With ωB97X-D3(BJ), we obtain for gaseous W(C2H4)(CO)5⁺ (doublet, cation of: pentacarbonyl(ethylene)tungsten) a shortest W-C distance (center to ligand) of 2.080 Å, a longest W-C distance (center to ligand) of 2.360 Å, a smallest C-W-C angle of 88 degrees, a largest C-W-C angle of 180 degrees, a smallest C-W-C2H4 angle of 90 degrees and a largest C-W-C2H4 angle of 180 degrees.
With ωB97X-D3(BJ), we obtain for gaseous W(CO)2(NO)⁻ (singlet, anion of: dicarbonyl(nitrosyl)tungsten) (remark: a ground state's spin is unsure) a shortest W-C distance (center to ligand) of 1.932 Å, a longest W-C distance (center to ligand) of 1.949 Å, a W-N distance of 1.796 Å, a C-W-C angle of 76 degrees, a smallest C-W-N angle of 103 degrees and a largest C-W-N angle of 115 degrees.
With PBE0-D3(BJ), we obtain for gaseous W(CO)5(NCMe) (NCMe: acetonitrile) a shortest W-C distance (centre to ligand) of 1.986 Å, a longest W-C distance (centre to ligand) of 2.039 Å, a W-N distance (centre to ligand) of 2.155 Å, an intrinsic atomic orbital charge on the central W of 0.25 e and a Bader charge on the central W of 1.59 e.
With ωB97X-D3(BJ), we obtain for gaseous W(C6H6)(CO)3⁺ (doublet, cation of: (benzene)tricarbonyltungsten) a shortest W-C distance (center to ligand) of 2.034 Å, a longest W-C distance (center to ligand) of 2.399 Å, a smallest C-W-C angle of 83 degrees, a largest C-W-C angle of 95 degrees, a smallest C-W-C6H6 angle of 121 degrees and a largest C-W-C6H6 angle of 129 degrees.